Computed values

## cubic cesium aluminum vanadium fluoride (CsAlVF₆) (#216)
r2SCAN results
average volume per atom: 14 Å³/atom